Calculated properties

- ZnO [P6_3mc, no. 186], decohesion between adjacent (0001) planes, w-structure, fracture between planes separated by 1.98 Å, exposing Zn on one side and O on the opposite side: PBEsol on rescaled r2SCAN geometries (remark: not checked against measurements) peak traction (in rigid separation, estimated at r2SCAN's peak opening) 27.3 GPa
- LiF [Fm-3m], cleavage on the (100) plane, cut between atomic planes 1.99 Å apart, with Li and F outermost on both sides: r2SCAN+rVV10 on r2SCAN geometries (remark: not checked against measurements; may be a few % off, from the grid) peak traction (in rigid separation, estimated at r2SCAN's peak opening) 9.86 GPa